Cl on O's site in amorphous InGaZnO4 of low density (5.53 g/cm³) (charge -1, as a chloride ion, with two electrons trapped near it, with Cl bonded to Zn at 2.41 Å, Zn at 2.62 Å, In at 2.74 Å) was studied in r2SCAN meta-GGA (remark: a learned potential made the glass; in a larger cell the conduction band may take its electrons), where its highest defect-mode frequency in the harmonic, fixed-host approximation equals 227 cm⁻¹ and its net atomic charge of that Cl from Bader analysis equals -0.69 e.
The reaction Si2H6(g) → SiH3* + SiH3* (dissociative adsorption; the two halves go to the two atoms of one dimer) at whichever two nearby dimer atoms give the lowest path (bare Ge and bare Ge) on clean strained Ge(001)-(2×1), ε<sub>∥</sub> = −1.5% (2.48 nm² cell) was studied in rev-vdW-DF2//r²SCAN+rVV10 (remark: r2SCAN+rVV10 missed its lab check on barriers), where its energy barrier measured from the adsorbed state equals 0.98 eV, its energy of the transition state above the separated reactants equals 0.57 eV, its backward reaction barrier equals 2.16 eV and its overall reaction barrier, maximum energy rise from any state to a subsequent state equals 0.98 eV.